Q: What does r2SCAN+rVV10, against HSE06's band edges give for Be_{B} in zinc-blende boron phosphide [F-43m]?
A: The dopant acceptor level above the valence-band top is 0.22 eV and the defect's deepest level, from the nearer band edge is 0.22 eV.

Q: What does r2SCAN, against HSE06's band edges give for N on O's site in delafossite AgAlO2 [R-3m]?
A: The dopant acceptor level above the valence-band top is 1.18 eV and the defect's deepest level, from the nearer band edge is 1.18 eV.